Compound & Space group & Case & Functional & Mean atomic volume [Å^3/atom] \\
\hline
RbBrF & I4/mmm & - & SevenNet-0 (machine-learned potential) & 28.7 \\
Sc3CoAl3Si2 & P-62m & - & PBEsol & 16.1 \\
ZrCuGeSi & P4/nmm & - & LDA & 15.4 \\
Cu2GaBTe4 & I-4 & -1% uniaxial strain along [100] & PBEsol & 23.8 \\